First-principles data

We ran LDA on the V<sub>Sn</sub><sup>0</sup> defect (site 2 of 4) in trigonal Sn<sub>4</sub>S<sub>3</sub>Se<sub>2</sub>Te<sub>3</sub> (P3m1) (36-atom cell, from the pure elements) (remark: doubtful: it includes the strain energy of another functional's geometry) and found that its ΔE<sub>f</sub> is 1.07 eV. When the V<sub>Cs</sub><sup>0</sup> defect in tetragonal IrCs<sub>2</sub>ClBr<sub>5</sub> (I4mm) (36-atom cell, from the pure elements) is calculated with r2SCAN, the ΔE<sub>f</sub> is 5.01 eV. When the Cu<sub>i</sub><sup>0</sup> defect in trigonal VNbI<sub>6</sub> (P-31m) (24-atom cell, from the pure elements) is calculated with r2SCAN+D3(BJ) (remark: doubtful: the run may have ended in a false, metastable or unconverged electronic or spin state), the ΔE<sub>f</sub> is 1.23 eV. We ran r2SCAN on the O<sub>i</sub><sup>0</sup> defect in orthorhombic Bi<sub>8</sub>Zn<sub>3</sub>La<sub>4</sub> (Fmm2) (30-atom cell, from the pure elements) and found that its ΔE<sub>f</sub> is -2.71 eV. When a neutral Au vacancy (site 1 of 3) in Ca2Au4AgAl3 (P-4m2) (30-atom cell, from the pure elements) is calculated with SevenNet-l3i5 (machine-learned potential), the ΔE<sub>f</sub> is 0.94 eV. When a neutral Ge-on-Nb antisite in half-Heusler NbIrGe (F-43m) (24-atom cell, from the pure elements) is calculated with OFR2 (remark: doubtful: it includes the strain energy of another functional's geometry), the ΔE<sub>f</sub> is 2.18 eV. When the V<sub>Pd</sub><sup>0</sup> defect in tetragonal Al<sub>2</sub>CuPd (P4/mmm) (32-atom cell, from the pure elements) is calculated with MACE-MPA-0 (machine-learned potential), the ΔE<sub>f</sub> is 1.71 eV. When the v<sub>Ni</sub><sup>0</sup> defect in tetragonal NiIr<sub>9</sub>V<sub>2</sub> (P4/mmm) (48-atom cell, from the pure elements) is calculated with PBEsol, the ΔE<sub>f</sub> is 1.98 eV. We ran LDA on a neutral Te vacancy (next to 1 Cd and 3 Zn) in Cd4Zn4S5Te3 (P3m1) (48-atom cell, from the pure elements) (remark: doubtful: it includes the strain energy of another functional's geometry) and found that its ΔE<sub>f</sub> is 3.56 eV. We ran mBEEF on the Ga<sub>In</sub><sup>0</sup> defect (site 4 of 4) in rhombohedral Al<sub>2</sub>GaIn<sub>4</sub>As<sub>7</sub> (R3m) (42-atom cell, from the pure elements) (remark: doubtful: it includes the strain energy of another functional's geometry) and found that its ΔE<sub>f</sub> is -0.25 eV. We ran SG4 on the Al<sub>i</sub><sup>0</sup> defect in hexagonal AlNb<sub>4</sub>C<sub>2</sub>As (P-6m2) (32-atom cell, from the pure elements) and found that its ΔE<sub>f</sub> is 1.21 eV. We ran HSE06 on the V<sub>O</sub><sup>0</sup> defect (site 2 of 4) in monoclinic NbCaSi<sub>2</sub>O<sub>7</sub> (C2) (33-atom cell, from the pure elements) (remark: doubtful: it includes the strain energy of another functional's geometry) and found that its ΔE<sub>f</sub> is 5.08 eV. When the Cu<sub>i</sub><sup>0</sup> defect in tetragonal Zn<sub>2</sub>Cu<sub>2</sub>La (I4/mmm) (25-atom cell, from the pure elements) is calculated with LDA (remark: doubtful: it includes the strain energy of another functional's geometry), the ΔE<sub>f</sub> is 0.40 eV. We ran r2SCAN on the V<sub>Cu</sub><sup>0</sup> defect in monoclinic Ga<sub>8</sub>Cu<sub>4</sub>Y (C2/m) (26-atom cell, from the pure elements) and found that its ΔE<sub>f</sub> is 0.17 eV. When the Zn<sub>As</sub><sup>0</sup> defect (4-fold site) in tetragonal ZnPd<sub>4</sub>Ba<sub>2</sub>As<sub>3</sub> (P-4m2) (30-atom cell, from the pure elements) is calculated with HSE06 (remark: doubtful: it includes the strain energy of another functional's geometry), the ΔE<sub>f</sub> is 1.03 eV. When the O<sub>i</sub><sup>0</sup> defect in monoclinic Y<sub>6</sub>As<sub>5</sub>Bi (C2/m) (36-atom cell, from the pure elements) is calculated with MACE-MPA-0 (machine-learned potential), the ΔE<sub>f</sub> is -2.27 eV.